Compound & Space group & Functional & Remark & Highest phonon wavenumber at q = 0 (without LO–TO splitting) [1/cm] \\
\hline
In$_3$PAsSb & C222 & PBEsol & without LO-TO splitting & 293 \\